Computed values

With LC-ωPBE-D3(BJ)/SMD//B3LYP-D4, we obtain for the aqueous cleavage of the Ge-Si bond of GeH2(SiH3)-SiH3 (a cluster model of SiGe) by HF2⁻ (no further explicit waters, etchant at 1 mol/L, direct path with no adduct) (remark: this method missed its lab check; with so few waters the separated reactants lie too high, so the etchant seems too reactive) a free energy of the pre-reaction complex with respect to the isolated reactants at 25 °C of 29.7 kJ mol⁻¹, a Gibbs energy of the transition state relative to the separated reactants (2 Ge-F bonds form, Ge-Si breaks and H transfer, 25 °C) of 154.5 kJ/mol and a ΔG(separated reactants → product complex) at 25 °C of 32.0 kJ mol⁻¹. With r2SCAN+rVV10, we obtain for the reaction Ta-N + H2 → Ta-H + H-N of one molecule with one Ta-N bond in Ta3N5 (amorphous) (one reaction site selected for a low transition state, bond length 2.2 Å, 6 N on the attacked Ta, 4 Ta on the leaving N, angles to that bond at N of 96°, 98° and 160°) (remark: barely checked against measurements; a learned potential made the glass; probably about 0.2 eV too low, to judge by coupled cluster on molecules; the search is unsure in glasses with a metal; the attacked bond doesn't fully break) an energy of the transition state with respect to the separated reactants (free molecule and glass) of 0.83 eV and a barrier to reaction from the molecule's energetically most favourable state beside the bond of 0.36 eV. Calculations on a Ga atom (bonded to 4 O; 3.85 Å from the defect) at an O vacancy with one H 3.7 Å away (charge -1; as H on metal; the missing O was bonded to 1 In, 1 Ga and 1 Zn; the metals nearest to the vacant site are In at 2.2 Å, In at 2.6 Å, Ga at 3.3 Å, Zn at 3.6 Å and Ga at 3.8 Å) in In-Ga-Zn oxide (amorphous, 2:1:1 metal atomic ratio) with r2SCAN (remark: not checked against measurements; a learned potential made the glass; it may ionize in a larger cell; metals trap two of the electrons, and in HSE06 such forms are almost never as stable as charge +1; includes a lasting rearrangement of the glass; without the cell's charged background, about 0.2 eV higher per unit of positive charge; with the core hole its sign may differ) yield a ΔEB(Ga 1s, initial state) with respect to the pristine-film Ga average of 0.04 eV and an initial-state Ga 1s core-level binding energy shift relative to the same atom in the defect-free structure of 0.03 eV. Calculations on an O atom (bonded to 2 In and 2 Zn at 1.92 to 2.58 Å) in amorphous In-Zn oxide (In:Zn = 1:2) (defect-free, quenched sample 4) with LAK on r2SCAN geometries (remark: such values missed their lab check; a learned potential made the glass) yield a ¹⁷O quadrupole coupling constant (C_Q) of 3.01 MHz. With transition-state theory on r2SCAN+rVV10, we obtain for one Ar atom in amorphous CaMgSi2O6 (at one cell's bottleneck, in a ring of 2 Mg, 4 Si and 6 O atoms, centred 1.27 Å from the nearest atom of the undisturbed glass, closest contact Ar to O 2.69 Å) (remark: not checked against measurements; a learned potential made the glass; bonds of the glass change; the top is approximate, as no saddle converged; uncertain by an order of magnitude or more; a real film may be far more permeable) a log10 permeability coefficient (mol m⁻¹ s⁻¹ Pa⁻¹) for that cell at 25 °C, dilute gas of -51.4, a log10 permeability coefficient (mol m⁻¹ s⁻¹ Pa⁻¹) for that cell at 200 °C, dilute gas of -37.5, a log10 permeability coefficient (mol m⁻¹ s⁻¹ Pa⁻¹) for that cell at 400 °C, dilute gas of -30.5 and a log10 permeability coefficient (mol m⁻¹ s⁻¹ Pa⁻¹) for that cell at 900 °C, dilute gas of -23.3. Calculations on outward F transport at the C49-TiSi2(021) surface terminated by Si (axes a < c < b, 1.2 F atoms/nm², from its most stable site 2.37 to 4.73 Å deep to that up to 2.37 Å deep) with rev-vdW-DF2 + harmonic transition-state theory (remark: not checked against measurements; the real surface would probably be partly covered by its own adatoms; metastable, as a structure with a displaced host atom lies lower; a lower route may have been missed; almost no barrier, so only a formal rate) yield a decadic logarithm of the 200 °C rate coefficient in s⁻¹ of 12.7, a decadic logarithm of the 300 °C rate coefficient in s⁻¹ of 12.7 and a decadic logarithm of the 400 °C rate coefficient in s⁻¹ of 12.7. With transition-state theory with Eckart tunneling on ωB97M-V//ωB97X-D3(BJ), we obtain for the gas-phase formation of MoO2(NH2)2 and HCl from MoO2(NH2)Cl and NH3 by protonolysis (remark: this method missed its lab check on rates) a log10 of the reaction efficiency k/k_coll at 100 °C in the high-pressure limit of -12.4, a log10 of the reaction efficiency k/k_coll at 200 °C in the high-pressure limit of -10.7, a log10 of the reaction efficiency k/k_coll at 300 °C in the high-pressure limit of -9.6 and a log10 of the reaction efficiency k/k_coll at 400 °C in the high-pressure limit of -8.8. With HSE06-D3//r2SCAN+rVV10, we obtain for RuCp2 adsorbed on bare tetragonal SrTiO3(001), SrO-ended (not dissociated, surface concentration 0.83E14 cm-2) (remark: not checked against measurements; the real surface's reconstruction is left out) an E_slab+ads − E_slab − E_ads,free of -1.35 eV. Calculations on an In atom (bonded to 6 O at 2.01 to 2.56 Å) in amorphous In-Ga oxide (In:Ga = 1:1) (defect-free, quenched sample 7) with r2SCAN with semicore states (remark: such values missed their lab check, which had only other elements; a learned potential made the glass) yield a ¹¹⁵In NQCC (C_Q) of -519 MHz. Calculations on an O atom (bonded to 3 Ga; 3.03 Å from the defect) at interstitial H (charge +1; as a hydroxyl; nearest metals Ga at 2.3 Å, Zn at 2.5 Å, Zn at 2.5 Å, Ga at 2.9 Å and Ga at 3.1 Å) in a-GaZnO (Ga:Zn = 2:1) with r2SCAN (remark: not checked against measurements; a learned potential made the glass; without the cell's charged background, about 0.2 eV higher per unit of positive charge; with the core hole its sign may differ) yield a ΔEB(O 1s, initial state) with respect to the pristine-film O average of 0.60 eV and an initial-state O 1s core-level binding energy shift relative to the same atom in the defect-free structure of 0.30 eV. With rev-vdW-DF2//r2SCAN+rVV10, we obtain for the etch reaction LaCl3(s) + 2 CF3COOH(g) → LaCl(CF3COO)2(g) + 2 HCl(g) of bulk LaCl3 (space group P63/m) (remark: only r2SCAN+rVV10 has a lab check's verdict) an energy of the overall reaction per atom removed of 2.74 eV. Calculations on a Ga atom (neighbours O at 1.82, 1.87 and 1.89 Å; nearest metal Zn at 2.79 Å; 2.0 Å from the defect) with the most spin in its sphere at an O vacancy (charge +1; the missing O was bonded to 1 In and 2 Ga; nearest metals In at 1.4 Å, Ga at 2.0 Å, Ga at 2.4 Å, In at 3.3 Å and Zn at 3.5 Å) in In-Ga-Zn oxide (amorphous, 2:3:1 metal atomic ratio) with r2SCAN (remark: a learned potential made the glass; this form is never the stable one in HSE06) yield a Ns↑ − Ns↓ in the atom's PAW sphere of 0.070 electrons, a p spin population ρp inside the atom's PAW sphere of 0.091 electrons and a d contribution to the atomic spin moment inside the PAW sphere of 0.009 electrons. Calculations on the ligand transfer F* + SiHCl(CH3)2 → H* + SiFCl(CH3)2, which hands H to a top Ga atom (originally bonded to 5 F) on GaF3(01-12), fivefold site (2.01 nm² supercell) with r2SCAN+rVV10 yield a net Bader charge on the reacting Ga atom at the saddle point of 2.11 e, a net Bader charge on the reacting F atom at the saddle point of -0.81 e, a net Bader charge on the reacting Si atom at the saddle point of 2.86 e and a net Bader charge on the reacting H atom at the saddle point of -0.58 e. Calculations on the gas-phase formation of In(CH3)I2 and CH4 from In(CH3)2I and HI by protonolysis with PW6B95-D3(BJ)//ωB97X-D3(BJ) (remark: the same calculation in ωB97M-V missed its lab check on activation energies) yield an enthalpy barrier at 298 K with respect to the free reactants on the singlet potential energy surface of 29.4 kJ mol⁻¹. Calculations on the reaction RuCp2* → Ru(Cp)* + (Cp)* on Ru(0001) precovered with 3.8 CO per nm² (1.59 nm² cell) with harmonic transition-state theory on RPBE//rev-vdW-DF2 (remark: the saddle is mainly another motion than the bond's breaking; may be too fast, as any rise to the separated fragments isn't counted; the reactant is unbound in this method, so this means little) yield a lg(k_fwd/s⁻¹) at 200 °C of -3.0, a lg(k_fwd/s⁻¹) at 300 °C of -0.3 and a lg(k_fwd/s⁻¹) at 400 °C of 1.6. Calculations on an O atom (neighbours Zn at 2.03 Å (which has 4 O), In at 2.18 Å (4 O), In at 2.42 Å (5 O), In at 2.42 Å (6 O); 2.07 Å from the defect) at an O vacancy (charge +2; the missing O was bonded to 1 In and 2 Zn; nearest metals Zn at 2.0 Å, Zn at 2.1 Å, In at 2.2 Å, Zn at 3.4 Å and Zn at 3.6 Å) in amorphous In-Zn oxide (In:Zn = 1:1) with r2SCAN (remark: such values missed their lab check; a learned potential made the glass) yield a ¹⁷O quadrupole coupling constant (C_Q) of 4.16 MHz and an electric-field-gradient (EFG) asymmetry η of 0.68. With transition-state theory with Eckart tunneling on r2SCAN-D4//ωB97X-D3(BJ), we obtain for the gas-phase formation of InH2Cl and HCl from InHCl2 and H2 by protonolysis (remark: the same calculation in ωB97M-V missed its lab check on rates) a log10 rate constant (cm3 molecule-1 s-1, 100 °C, high-P limit) of -27.1, a log10 rate constant (cm3 molecule-1 s-1, 200 °C, high-P limit) of -23.8, a log10 rate constant (cm3 molecule-1 s-1, 300 °C, high-P limit) of -21.7 and a log10 rate constant (cm3 molecule-1 s-1, 400 °C, high-P limit) of -20.2. Calculations on a Cl-on-C substitution adjacent to a vanadium-on-Si substitution in 4H-silicon carbide (space group P6_3mc) (on the quasi-cubic site of C and the quasi-cubic site of Si, net spin 2 μB at charge +2 and 3 μB at charge +1) with DD-r2SCAN (remark: the spin is unsure; from an extrapolated curve; such barriers missed their lab check, and real ones can be far lower) yield a classical hole capture barrier at charge +1 from the configuration coordinate diagram of 1.18 eV. Calculations on zinc blende GaN with Mg on 6.25% of the cation sites and W on 2.08% of the cation sites (stress-free, one quasi-random Ga44Mg3WN48 cell) with r2SCAN+rVV10 (remark: not checked against measurements) yield a cell parameter a of 4.509 Å. With PBEsol on r2SCAN geometries, we obtain for W on Si's site in TiSi (space group Pnma) (rich limits set by the pure elements or spontaneous vacancies, ignoring other compounds) (remark: not checked against measurements) a solution energy of W under Ti-rich conditions, relative to bulk W of 1.69 eV and a solution energy of W under Si-rich conditions, relative to bulk W of 3.40 eV. With PBE0-D3(BJ)//ωB97X-D3(BJ), we obtain for dissociative electron attachment to Mg(OH)(acetylacetonate) in the gas phase, giving Mg(OH)⁻ + the neutral acetylacetonyl radical (acac: acetylacetonato) (remark: not checked against measurements) a 0 K thermochemical limit for the reaction of 3.90 eV. With RPBE on r2SCAN geometries, we obtain for an Al-on-Si substitution (Al_Si) in trinickel silicide (space group Pm-3m) (rich limits from the elemental reference phases or the onset of spontaneous vacancy formation, neglecting secondary compound phases) (remark: not checked against measurements) a solution energy of Al under Ni-rich conditions, relative to bulk Al of -1.71 eV and a solution energy of Al under Si-rich conditions, relative to bulk Al of 0.00 eV. With PBEsol with spin–orbit coupling + Landauer transport, we obtain for Si at the Σ3(110) twist GB in bcc W (taking the place of tungsten atoms, 1.17 solute atoms per square nanometre) (remark: the same calculation in r2SCAN missed its lab check on pure metals' clean boundaries; the functionals differ widely on the added resistance; may not be converged) a RA_doped − RA_clean of 0.060 fΩ m², a specific resistance of 1.70 fΩ m², a mean electron reflectance of 56.0 % and a ballistic Landauer conductance per unit area of 0.3296 ×10¹⁵ S/m². Calculations on random substitution of aluminum by gallium in copper dialuminide (space group I4/mcm) (concentration 9% on the aluminum sublattice, 6.2 per 100 sites overall) with r2SCAN on PBEsol geometries yield an estimated relative weight of Cu states in the Fermi-level PDOS of 51 %, an estimated relative weight of Al states in the Fermi-level PDOS of 38 % and an estimated relative weight of Ga states in the Fermi-level PDOS of 10 %.